Calculated properties

Compound; Symmetry; Theory; Result
tetragonal Pd4Zn9; I-42m, #121; r²SCAN; bulk modulus B 126 GPa
spinel Cu2GeO4; I41/amd, #141; r2SCAN+U; calculated energy gap 2.4 eV
rhombohedral Ho2MnOs3; R-3m, #166; r²SCAN; formation enthalpy -0.4 eV per atom
(111) monoclinic LiSr2Fe2N3 surface; C2/c, #15; r²SCAN; electron work function 2.2 eV